In3GaAs3Sb (Pm), +1.5% uniaxial strain along [001], other dimensions held by r2SCAN → lowest zone-center optical phonon frequency (negative if imaginary) 37.17 cm⁻¹
In5P2As3 (I-4m2, tetragonal) by GFN1-xTB (tight binding) (remark: without LO-TO splitting) → top zone-centre optical mode 340 cm⁻¹
TiAu3In2 (P4/mmm, tetragonal) by MACE-MPA-0 (machine-learned potential) → lowest zone-center optical phonon frequency (negative if imaginary) 28.10 cm⁻¹
Cs2HgSiSe4 (I-4), on the lattice of Cs2HgGeSe4 by LDA → computed energy gap 1.47 eV
Ca3PdAg2 (P4/mmm, tetragonal) by TM → ΔEf -0.29 eV per atom
W3In (Pm-3n, cubic) by HSE12s → lowest zone-center optical phonon frequency (negative if imaginary) 79.06 cm⁻¹
Pb4GeTe5 (I4/mmm, tetragonal) by PBEsol → compression modulus 46 GPa
Pt4Pd6LiNi (I4/mmm) by r2SCAN+rVV10 → ΔEf -0.09 eV per atom
Sn3C2Ge (Imm2, orthorhombic) by r2SCAN → lowest zone-center optical phonon frequency (negative if imaginary) 63.17 cm⁻¹
Rb2AgAlBr6 (Fm-3m, cubic) by PBEsol → lowest zone-center optical phonon frequency (negative if imaginary) -29.33 cm⁻¹, birefringence (ne − no) 0.000
CaRhNiSi2 (I-4m2, tetragonal), +1.2% axial strain in the [110] direction by HSE06 → computed energy gap 0.00 eV
CaBiS2Br (C2/m), +2% biaxial strain in the (010) plane by PBEsol → lowest zone-center optical phonon frequency (negative if imaginary) 31.15 cm⁻¹, ⟨ε∞⟩ 6.267, polarization-averaged long-wavelength refractive index 2.503
In2Al2NSb3 (Pmm2, orthorhombic) by r2SCAN+SOC → cell volume per atom 25.8 Å³/atom
CsCdAs (P4/nmm, tetragonal) by PBEsol → volumetric mass density 5.794 g/cm^3, mean NN distance 3.051 Å, a-axis lattice constant 4.608 Å, c 8.646 Å, Cs-site bond length averaged over the 9 nearest neighbours 3.714 Å
Mg2Cd4SeTe5 (P3m1, trigonal) by r2SCAN → lowest zone-center optical phonon frequency (negative if imaginary) 19.54 cm⁻¹, Tr(κL)/3 at 300 K 4.029 W/mK, κL perpendicular to c at 300 K 4.516 W/mK, mean phonon thermal conductivity κph at 300 K, excluding phonon-isotope scattering 4.105 W/mK
In2CS (P-4m2, tetragonal) by r2SCAN (remark: without LO-TO splitting) → top zone-centre optical mode 567 cm⁻¹